Simulation summary

Mg3CdTe4 (P-43m), Pt on Mg's site, an ordered alloy; HSE; zero-phonon line for hole capture in charge state -1: 1.54 eV; relaxation energy for hole capture in charge state -1: 0.29 eV; mean energy of the phonons coupled to hole capture by a centre of charge -1: 17 meV; lower bound on the HR factor for hole capture at charge -1: 16.5; classical energy barrier for hole capture by multiphonon emission at charge -1: 1.38 eV; free-to-bound emission peak (radiative hole capture, initial q = -1): 1.26 eV
ordered In₀.₂₅Al₀.₇₅P (P-43m), B_P, chemically ordered alloy; r²SCAN with HSE06 band edges; zero-phonon line for hole capture in charge state -2: 1.27 eV; relaxation energy for hole capture in charge state -2: 0.27 eV; mean energy of the phonons coupled to hole capture by a centre of charge -2: 42 meV; lower bound on the HR factor for hole capture at charge -2: 6.5; classical energy barrier for hole capture by multiphonon emission at charge -2: 0.90 eV; emission linewidth at 300 K for hole capture by the -2 charge state: 0.31 eV
Dy2O3 (Ia-3), Co on Dy's site, on the 8a site with 6 O neighbours at a mean 2.28 Å; DD-RSH-CAM (remark: this method missed its lab check on levels); E_ZPL (electron capture, initial charge 0): 3.62 eV; relaxation energy for electron capture in charge state 0: 1.39 eV; average phonon energy ⟨ħω⟩ for electron trapping at a defect of charge 0: 65 meV; lower bound on the Huang–Rhys factor S for electron capture in charge state 0: 21.5; classical NMP barrier (e⁻ capture, initial charge state 0): 0.90 eV; emission peak energy for radiative electron capture in charge state 0: 2.24 eV
α-NbO₂, Naᵢ; DD-RSH-CAM (remark: a lower state may be missing; this method missed its lab check on levels); zero-phonon line for hole capture in charge state 0: 1.19 eV; relaxation energy for hole capture in charge state 0: 0.34 eV; mean energy of the phonons coupled to hole capture by a centre of charge 0: 76 meV; lower bound on the HR factor for hole capture at charge 0: 4.5; classical energy barrier for hole capture by multiphonon emission at charge 0: 0.54 eV; free-to-bound emission peak (radiative hole capture, initial q = 0): 0.85 eV
zinc blende AlP, I_P; r²SCAN with HSE06 band edges (remark: a charge may not be stable); zero-phonon line for hole capture in charge state +1: 1.89 eV; relaxation energy for hole capture in charge state +1: 0.32 eV; mean energy of the phonons coupled to hole capture by a centre of charge +1: 33 meV; lower bound on the HR factor for hole capture at charge +1: 9.6; classical energy barrier for hole capture by multiphonon emission at charge +1: 1.95 eV; emission linewidth at 300 K for hole capture by the +1 charge state: 0.32 eV
YAl3N4 (Cm), Bi on Al's site, an ordered alloy, on the 2a site with 4 N neighbours at a mean 1.96 Å; r²SCAN with HSE06 band edges; E_ZPL (electron capture, initial charge +1): 2.22 eV; relaxation energy for electron capture in charge state +1: 0.63 eV; average phonon energy ⟨ħω⟩ for electron trapping at a defect of charge +1: 63 meV; lower bound on the Huang–Rhys factor S for electron capture in charge state +1: 10.0; classical NMP barrier (e⁻ capture, initial charge state +1): 1.01 eV; PL band width W(300 K) for electron capture by the +1 state: 0.51 eV
rhombohedral LaAlO₃, Co_Al; HSE (remark: this method missed its lab check on levels); E_ZPL (electron capture, initial charge +1): 4.51 eV; relaxation energy for electron capture in charge state +1: 0.82 eV; average phonon energy ⟨ħω⟩ for electron trapping at a defect of charge +1: 78 meV; lower bound on the Huang–Rhys factor S for electron capture in charge state +1: 10.6; classical NMP barrier (e⁻ capture, initial charge state +1): 4.14 eV; emission peak energy for radiative electron capture in charge state +1: 3.69 eV
zinc blende CdS (F-43m), Niᵢ; DD-RSH-CAM (remark: a lower state may be missing; this method missed its lab check on levels); zero-phonon line for hole capture in charge state +1: 2.20 eV; relaxation energy for hole capture in charge state +1: 0.56 eV; mean energy of the phonons coupled to hole capture by a centre of charge +1: 27 meV; lower bound on the HR factor for hole capture at charge +1: 21.1; classical energy barrier for hole capture by multiphonon emission at charge +1: 1.20 eV; free-to-bound emission peak (radiative hole capture, initial q = +1): 1.64 eV
ZrSiO4 (I41/amd), Ba on Zr's site; DD-RSH-CAM; E_ZPL (electron capture, initial charge -1): 5.87 eV; relaxation energy for electron capture in charge state -1: 1.50 eV; average phonon energy ⟨ħω⟩ for electron trapping at a defect of charge -1: 85 meV; lower bound on the Huang–Rhys factor S for electron capture in charge state -1: 17.5; classical NMP barrier (e⁻ capture, initial charge state -1): 3.19 eV; emission peak energy for radiative electron capture in charge state -1: 4.37 eV
InAl3As4 (P-43m), vanadium (V, which isn't a vacancy) on In's site, an ordered alloy; r²SCAN with HSE06 band edges (remark: this method missed its lab check on levels); zero-phonon line for hole capture in charge state -1: 1.70 eV; relaxation energy for hole capture in charge state -1: 0.16 eV; mean energy of the phonons coupled to hole capture by a centre of charge -1: 28 meV; lower bound on the HR factor for hole capture at charge -1: 5.5; classical energy barrier for hole capture by multiphonon emission at charge -1: 3.78 eV; emission linewidth at 300 K for hole capture by the -1 charge state: 0.22 eV
ordered Mg₀.₅Zn₀.₅O (Pmc2₁), Sb_Zn, chemically ordered alloy; r²SCAN with HSE06 band edges (remark: an unsure finite-size correction); E_ZPL (electron capture, initial charge +3): 2.04 eV; relaxation energy for electron capture in charge state +3: 1.06 eV; average phonon energy ⟨ħω⟩ for electron trapping at a defect of charge +3: 47 meV; lower bound on the Huang–Rhys factor S for electron capture in charge state +3: 22.8; classical NMP barrier (e⁻ capture, initial charge state +3): 0.23 eV; PL band width W(300 K) for electron capture by the +3 state: 0.62 eV
ordered Ga₀.₂₅Al₀.₇₅P (P-43m), Au_Al, chemically ordered alloy; HSE; E_ZPL (electron capture, initial charge 0): 1.38 eV; relaxation energy for electron capture in charge state 0: 0.18 eV; average phonon energy ⟨ħω⟩ for electron trapping at a defect of charge 0: 35 meV; lower bound on the Huang–Rhys factor S for electron capture in charge state 0: 5.1; classical NMP barrier (e⁻ capture, initial charge state 0): 2.03 eV; emission peak energy for radiative electron capture in charge state 0: 1.20 eV